Calculated properties

hcp Ru (11-21)[1-100] symmetric tilt grain boundary containing Re, Ru substitutional site, 1.9 Å off the boundary plane, 1 solute/0.84 nm²; DFT-r2SCAN (remark: this method missed its lab check); impurity segregation energy with respect to the substitutional position in bulk Ru (negative = attractive): -0.03 eV